Calculated properties

Formula, System, Method, Remark, ΔH_rxn(298 K) [eV]
reaction Co(iPr-dad)2(g) + Si2H6(g) → CoSi2(s) + 2 iPr-dad(g) + 3 H2(g), "iPr-dad: 1,4-diisopropyl-1,4-diazabutadiene", ωB97M(2) with measured sublimation enthalpies and rev-vdW-DF2's formation energy of the solid, the same calculation in ωB97M-V missed its lab check, -1.34
reaction Ti(N(CH3)2)3Cp(g) + 2 SiH2Cl2(g) → TiSi2(s) + CpH(g) + 3 CH3NCH2(g) + H2(g) + 4 HCl(g), -, ωB97M(2) with measured sublimation enthalpies and rev-vdW-DF2's formation energy of the solid, the same calculation in ωB97M-V missed its lab check, 6.48
reaction Pt(CH3)3Cp(g) + 16 N2O(g) → Pt(s) + 8 CO2(g) + 7 H2(g) + 16 N2(g), -, CCSD(T) with measured sublimation enthalpies, -, -49.13
the reaction WBr5(g) + 13/4 SiH2Cl2(g) → WSi2(s) + 5/4 SiBr4(g) + 13/2 HCl(g), -, CCSD(T) with measured sublimation enthalpies and rev-vdW-DF2's formation energy of the solid, -, 0.09